{"compound": "Cs3IBr", "space_group": "P21/m", "method": "r²SCAN+rVV10", "total spin moment (SOC included) [μB per formula unit]": 0.41}